Computed values

According to r²SCAN+rVV10, the reaction SiCl2(g) + H* → SiHCl2* (insertion in a surface bond) at a surface Si atom on H/Si(110) (1.25 nm² simulation cell) has a length of the new Si-Si bond in the product of 2.37 Å and a length of the new Si-H bond in the product of 1.48 Å.